Computed values

Ga_Si near the interface of the SiO2-capped polar faces of Al0.25Ga0.75N (amorphous SiO2 on Al0.25Ga0.75N(000-1) (N face), interface no. 2, 1.2 Å from the interface into the SiO2, nearest neighbours 1 N + 3 O) was studied in HSE06 (remark: one site in one model; a metastable level; this method missed its lab check; includes rebonding), where its vertical charge transition level above the Al0.25Ga0.75N VBM (charge 0 → -1) equals 2.21 eV, its reorganization energy in the final charge state, q = 0 → -1 equals 1.49 eV and its ΔQ = (Σ mi ΔR_i²)^½ between charge states 0 and -1 equals 4.4 amu^½ Å.